1. ScZrCoZn [P4mm], +4.5% shear strain between [001] and [100]: PBEsol+DMFT largest persistent d-electron local moment in the paramagnet 0.477 μ_B, maximum equal-time d-shell moment 1.501 μ_B, effective mass enhancement 1.373
2. InV₃ [Pm3̄n, cubic]: PBEsol+DMFT largest persistent d-electron local moment in the paramagnet 0.627 μ_B, maximum equal-time d-shell moment 2.030 μ_B, effective mass enhancement 1.595
3. Ni₄W [R3̄m, rhombohedral]: PBEsol+DMFT largest persistent d-electron local moment in the paramagnet 0.338 μ_B, maximum equal-time d-shell moment 1.059 μ_B, effective mass enhancement 2.056
4. RuTa₃ [P4/mmm, tetragonal]: PBEsol+DMFT largest persistent d-electron local moment in the paramagnet 0.080 μ_B, maximum equal-time d-shell moment 1.504 μ_B, effective mass enhancement 1.035
5. FeLuO₆Sr₂ [Fm3̄m, cubic]: PBEsol+DMFT (remark: not the ground state) largest persistent d-electron local moment in the paramagnet 2.872 μ_B, maximum equal-time d-shell moment 3.134 μ_B
6. B₄HfTi [P6/mmm, hexagonal]: PBEsol+DMFT largest persistent d-electron local moment in the paramagnet 0.047 μ_B, maximum equal-time d-shell moment 1.550 μ_B, effective mass enhancement 1.055
7. Ti2Cu3Ga [R-3m], on the lattice of Sc2Cu3Ga: PBEsol+DMFT largest persistent d-electron local moment in the paramagnet 0.885 μ_B, maximum equal-time d-shell moment 1.824 μ_B, effective mass enhancement 1.750
8. As₂PtTi₆ [P6̄2m, hexagonal]: PBEsol+DMFT largest persistent d-electron local moment in the paramagnet 0.212 μ_B, maximum equal-time d-shell moment 1.652 μ_B, effective mass enhancement 1.244
9. PtRh2Al4 [Cmmm]: PBEsol+DMFT largest persistent d-electron local moment in the paramagnet 0.027 μ_B, maximum equal-time d-shell moment 1.109 μ_B, effective mass enhancement 1.038
10. CoZr₂ [I4/mcm, tetragonal]: PBEsol+DMFT largest persistent d-electron local moment in the paramagnet 0.159 μ_B, maximum equal-time d-shell moment 1.443 μ_B, effective mass enhancement 1.130
11. Co₂RuSi₂ [I4/mmm, tetragonal], (001)-plane biaxial strain: +1%: PBEsol+DMFT largest persistent d-electron local moment in the paramagnet 0.379 μ_B, maximum equal-time d-shell moment 1.542 μ_B, effective mass enhancement 1.449
12. CuO₃Sr₂ [Immm, orthorhombic], (001)-plane biaxial strain: +1.2%: PBEsol+DMFT largest persistent d-electron local moment in the paramagnet 0.118 μ_B, maximum equal-time d-shell moment 0.754 μ_B, effective mass enhancement 1.528
13. LaPd2Pt2Ag [Imm2], on the lattice of SrPd2Pt2Ag: PBEsol+DMFT largest persistent d-electron local moment in the paramagnet 0.039 μ_B, maximum equal-time d-shell moment 0.757 μ_B, effective mass enhancement 1.024
14. Mn3VSe8 [P-3m1]: PBEsol+DMFT largest persistent d-electron local moment in the paramagnet 3.116 μ_B, maximum equal-time d-shell moment 3.360 μ_B
15. NbP₂ [C2/m, monoclinic]: PBEsol+DMFT largest persistent d-electron local moment in the paramagnet 0.048 μ_B, maximum equal-time d-shell moment 1.695 μ_B, effective mass enhancement 1.045
16. TaHfWMo [P4mm]: PBEsol+DMFT largest persistent d-electron local moment in the paramagnet 0.166 μ_B, maximum equal-time d-shell moment 1.756 μ_B, effective mass enhancement 1.053
17. PdSb₃Zr₂ [P4̄m2, tetragonal]: PBEsol+DMFT largest persistent d-electron local moment in the paramagnet 0.027 μ_B, maximum equal-time d-shell moment 0.752 μ_B, effective mass enhancement 1.007
18. Mg3VO4 [P2/c], -1.2% biaxial strain in the (100) plane: PBEsol+DMFT largest persistent d-electron local moment in the paramagnet 2.902 μ_B, maximum equal-time d-shell moment 2.979 μ_B
19. N₄Nb₃Zr₃ [R32, rhombohedral], using the Zr₃Mo₃N₄ cell parameters: PBEsol+DMFT largest persistent d-electron local moment in the paramagnet 0.021 μ_B, maximum equal-time d-shell moment 1.642 μ_B, effective mass enhancement 1.034
20. AlCr [Cmcm, orthorhombic]: PBEsol+DMFT largest persistent d-electron local moment in the paramagnet 1.047 μ_B, maximum equal-time d-shell moment 2.312 μ_B, effective mass enhancement 2.187
21. HfInNV [P3̄m1, trigonal], using the HfTiInN cell parameters: PBEsol+DMFT largest persistent d-electron local moment in the paramagnet 0.273 μ_B, maximum equal-time d-shell moment 1.840 μ_B, effective mass enhancement 1.249
22. 3R-MoSe₂: PBEsol+DMFT largest persistent d-electron local moment in the paramagnet 0.048 μ_B, maximum equal-time d-shell moment 1.755 μ_B
23. N₂TiZn [I4̄2d, tetragonal], (001)-plane biaxial strain: +1.5%: PBEsol+DMFT largest persistent d-electron local moment in the paramagnet 0.071 μ_B, maximum equal-time d-shell moment 1.341 μ_B
24. NiOZr₃ [Cmcm, orthorhombic], (010) in-plane biaxial strain of +1.5%, no out-of-plane cell relaxation: PBEsol+DMFT largest persistent d-electron local moment in the paramagnet 0.025 μ_B, maximum equal-time d-shell moment 1.060 μ_B, effective mass enhancement 1.059